Compound  Symmetry  Case  Theory  Remark  Result
cubic intermetallic MgHfPtZn  F4̄3m, no. 216  -  DFT (PBEsol)  -  volume 16.6 Å³/atom
AlCo2Cu5  C2/m  -  DFT (PBEsol)  -  density of states within about 0.2 eV of the Fermi level 0.900 states/eV per atom; spin polarisation near the Fermi level -56.34 %; largest spin moment on one atom 0.875 μB
trigonal magnesium cadmium zinc sulfide (Mg₂CdZnS₄)  P3m1, no. 156  +1.2% biaxial strain in the (0001) plane  LAK  -  electron effective mass 0.27 m_e
tetragonal intermetallic Ag₈Ni  I4/mmm, no. 139  +3% biaxial strain in the (001) plane, other dimensions held  r2SCAN meta-GGA  doubtful  density of states within about 0.2 eV of the Fermi level 0.328 states/eV per atom
tetragonal HfSi₅N₈  I4̄, no. 82  +3% biaxial strain in the (001) plane  r2SCAN meta-GGA  -  energy relative to the unstrained cell 18.20 meV/atom; mean in-plane stress, positive in tension 9.611 GPa
monoclinic SrCaIrGaO₆  Cm, no. 8  +1% uniaxial strain along [001]  r2SCAN meta-GGA  -  longest distance from Sr to its first shell of neighbours 2.572 Å; mean transverse strain -0.341 %
orthorhombic intermetallic MnPt₂Al  Cmmm, no. 65  +1% biaxial strain in the (010) plane  r2SCAN meta-GGA  not the ground state  computed band gap 0.00 eV
BeMg3Se2Te2  Pmm2  -  DFT (PBEsol)  -  computed smallest direct gap 1.916 eV
trigonal titanium cobalt nickel silicide (TiCo₂NiSi₅)  P3m1, no. 156  -  MACE-MPA-0 (machine-learned potential)  -  volume 13.6 Å³/atom
hafnium zirconium titanium selenide (HfZrTi₂Se₈)  -  nanosheet, -0.5% uniaxial strain in its plane, at right angles to a shortest lattice vector  HSE06 hybrid DFT  -  ionization potential 5.75 eV
HfCoNi4  F-43m  -  DFT (PBEsol)  -  formation energy -0.27 eV/atom
Ga2IBr  C2/m  -2.4% biaxial strain in the (001) plane  HSE06+D3  -  computed band gap 1.29 eV